HSE06 on r2SCAN geometries run on gallium monophosphide [F-43m], Ni substituting for Ga at the Ga-core 60° perfect dislocation, Burgers vector 1/2⟨110⟩, line along ⟨110⟩, glide plane (111), core structure: glide set, with a 5/7 ring and a single period, one defect per 15.4 Å of line (remark: the same calculation in r2SCAN missed its lab check in Si) finished: defect–dislocation interaction energy at EF = Eg/2 above the VBM, attraction counted as positive, charge 0 at the core and -1 in bulk = 0.55 eV, defect–dislocation interaction energy at defect charge q = 0, with attraction counted as positive = 1.29 eV, defect–dislocation interaction energy at defect charge q = -1, with attraction counted as positive = 0.24 eV, defect–dislocation interaction energy at defect charge q = -2, with attraction counted as positive = 0.94 eV
HSE06 on r2SCAN geometries run on aluminium nitride [P63mc], Be interstitial at an a-type TED, Burgers vector 1/3⟨11-20⟩, line along [0001], glide plane (1-100), core structure: 4 ring, one defect per 10.0 Å of line (remark: the same calculation in r2SCAN missed its lab check in Si; the clean core has a lower form, which was corrected for) finished: defect–dislocation interaction energy at EF = Eg/2 above the VBM, attraction counted as positive, charge 0 at the core and +2 in bulk = 4.07 eV, defect–dislocation interaction energy at defect charge q = +2, with attraction counted as positive = 2.47 eV, defect–dislocation interaction energy at defect charge q = +1, with attraction counted as positive = 4.20 eV, defect–dislocation interaction energy at defect charge q = 0, with attraction counted as positive = 6.48 eV
dielectric-dependent r2SCAN hybrid on r2SCAN geometries run on InP [F-43m], Cu on In's site at the P core of the 90° Shockley partial, Burgers vector 1/6⟨112⟩, line along ⟨110⟩, glide plane (111), core structure: glide set, with the double-period reconstruction, one defect per 16.7 Å of line (remark: the same calculation in r2SCAN missed its lab check in Si; includes the potential of a charged line, which depends on the cell) finished: defect–dislocation interaction energy at defect charge q = -2, with attraction counted as positive = 0.94 eV
HSE06 on r2SCAN geometries run on SiC [F-43m], Ga on Si's site at the Si core of the 30° Shockley partial, Burgers vector 1/6⟨112⟩, line along ⟨110⟩, glide plane (111), core structure: glide set, with its core atoms paired along the line, one defect per 12.3 Å of line (remark: the same calculation in r2SCAN missed its lab check in Si) finished: defect–dislocation interaction energy at EF = Eg/2 above the VBM, attraction counted as positive, charge +1 at the core and -1 in bulk = 1.23 eV, defect–dislocation interaction energy at defect charge q = -1, with attraction counted as positive = 0.44 eV
HSE06 on r2SCAN geometries run on germanium [Fd-3m], Ti_Ge at the 30° Shockley partial, Burgers vector 1/6⟨112⟩, line along ⟨110⟩, glide plane (111), core structure: glide set, with its core atoms paired along the line, one defect per 16.1 Å of line (remark: the same calculation in r2SCAN missed its lab check in Si; an electronic state is unsure) finished: defect–dislocation interaction energy at EF = Eg/2 above the VBM, attraction counted as positive, charge 0 at the core and -1 in bulk = 0.87 eV, defect–dislocation interaction energy at defect charge q = 0, with attraction counted as positive = 0.88 eV
r2SCAN run on aluminium antimonide [F-43m], silicon on the aluminum sublattice at the Sb-core 30° Shockley partial dislocation, Burgers vector 1/6⟨112⟩, line along ⟨110⟩, glide plane (111), core structure: glide set, with its core atoms paired along the line, one defect per 17.5 Å of line (remark: this method missed its lab check in Si; the core shifts or is rebuilt, so it depends on the defects' spacing; includes the potential of a charged line, which depends on the cell) finished: segregation energy to the dislocation with EF at VBM + 0.14 eV, sign chosen so that positive means attraction = 0.06 eV, segregation energy to the dislocation with EF at VBM + 0.78 eV, sign chosen so that positive means attraction = 0.55 eV
dielectric-dependent r2SCAN hybrid on r2SCAN geometries run on elemental silicon [Fd-3m], Tl substituting for Si at the Lomer dislocation, Burgers vector 1/2⟨110⟩, line along ⟨110⟩, glide plane (001), core structure: 5/7 ring, one defect per 15.4 Å of line (remark: the same calculation in r2SCAN missed its lab check; the crystal between the cell's cores is strongly sheared) finished: defect–dislocation interaction energy at defect charge q = -1, with attraction counted as positive = 1.58 eV
r2SCAN on PBEsol geometries run on metallic silver [Fm-3m], Ag-site Mn impurity at the edge dislocation (b = 1/2⟨110⟩), 1/2⟨110⟩(111) slip system, dislocation line along ⟨112⟩, one defect every 9.9 Å along the dislocation (remark: this method missed its lab check; only the best place tried, as it's hardly bound or is repelled) finished: defect–dislocation binding energy, positive for attraction = -0.01 eV
HSE06 on r2SCAN geometries run on carbon [Fd-3m], S_C at the 90° Shockley partial, Burgers vector 1/6⟨112⟩, line along ⟨110⟩, glide plane (111), core structure: glide set, with the double-period reconstruction, one defect per 10.1 Å of line (remark: the same calculation in r2SCAN missed its lab check in Si) finished: defect–dislocation interaction energy at EF = Eg/2 above the VBM, attraction counted as positive, charge 0 at the core and +1 in bulk = 4.25 eV, defect–dislocation interaction energy at defect charge q = +2, with attraction counted as positive = 1.73 eV, defect–dislocation interaction energy at defect charge q = +1, with attraction counted as positive = 3.26 eV, defect–dislocation interaction energy at defect charge q = 0, with attraction counted as positive = 5.26 eV, defect–dislocation interaction energy at defect charge q = -1, with attraction counted as positive = 6.28 eV
HSE06 on r2SCAN geometries run on gallium mononitride [P63mc], O_i at the threading screw dislocation (b = c), screw dislocation, b = [0001], line parallel to b, lowest-energy core configuration found, 1 defect per 10.4 Å of dislocation length (remark: the same calculation in r2SCAN missed its lab check in Si; the core shifts or is rebuilt, so it depends on the defects' spacing) finished: defect–dislocation interaction energy at EF = Eg/2 above the VBM, attraction counted as positive, charge +2 at the core and 0 in bulk = 4.01 eV, defect–dislocation interaction energy at defect charge q = +2, with attraction counted as positive = 4.22 eV, defect–dislocation interaction energy at defect charge q = 0, with attraction counted as positive = 3.78 eV, defect–dislocation interaction energy at defect charge q = -2, with attraction counted as positive = 3.48 eV
PBEsol run on W [Im-3m], Ga on W's site at the 1/2⟨111⟩ 71° mixed dislocation, Burgers vector 1/2⟨111⟩, line along ⟨111⟩, glide plane (110), one defect per 8.2 Å of line (remark: the same calculation in r2SCAN missed its lab check) finished: defect–dislocation binding energy, positive for attraction = 0.93 eV
PBEsol run on Mo [Im-3m], Ga on Mo's site at the 1/2⟨111⟩ 71° mixed dislocation, Burgers vector 1/2⟨111⟩, line along ⟨111⟩, glide plane (110), one defect per 8.1 Å of line (remark: the same calculation in r2SCAN missed its lab check in other metals) finished: defect–dislocation binding energy, positive for attraction = 0.65 eV
HSE06 on r2SCAN geometries run on gallium monoarsenide [F-43m], Ni_i at the 90° Ga-core Shockley partial, Burgers vector 1/6⟨112⟩, line along ⟨110⟩, glide plane (111), core structure: glide set, with the double-period reconstruction, one defect per 16.0 Å of line (remark: the same calculation in r2SCAN missed its lab check in Si; includes the potential of a charged line, which depends on the cell) finished: defect–dislocation interaction energy at EF = Eg/2 above the VBM, attraction counted as positive, charge +1 at the core and 0 in bulk = 1.11 eV, defect–dislocation interaction energy at defect charge q = +1, with attraction counted as positive = 1.19 eV
PBEsol run on columbium [Im-3m], substitutional Hf on the Nb site at the 1/2⟨111⟩ screw dislocation, 1/2⟨111⟩ dislocation, line along ⟨111⟩, one defect every 8.5 Å along the dislocation (remark: the same calculation in r2SCAN missed its lab check in other metals) finished: defect–dislocation binding energy, positive for attraction = 0.18 eV
dielectric-dependent r2SCAN hybrid on r2SCAN geometries run on zinc monoselenide [F-43m], Zn vacancy at the Zn-core 30° Shockley partial, Burgers vector 1/6⟨112⟩, line along ⟨110⟩, glide plane (111), core structure: glide set, unreconstructed, one defect per 16.0 Å of line (remark: the same calculation in r2SCAN missed its lab check in Si; includes the potential of a charged line, which depends on the cell) finished: defect–dislocation interaction energy at defect charge q = -2, with attraction counted as positive = 1.83 eV
HSE06 on r2SCAN geometries run on CdTe [F-43m], In on Cd's site at the Cd core of the 30° Shockley partial, Burgers vector 1/6⟨112⟩, line along ⟨110⟩, glide plane (111), core structure: glide set, unreconstructed, one defect per 18.5 Å of line (remark: the same calculation in r2SCAN missed its lab check in Si; includes the potential of a charged line, which depends on the cell) finished: segregation energy to the dislocation with EF at VBM + 0.38 eV, sign chosen so that positive means attraction = -0.18 eV, segregation energy to the dislocation with EF at VBM + 1.46 eV, sign chosen so that positive means attraction = 1.12 eV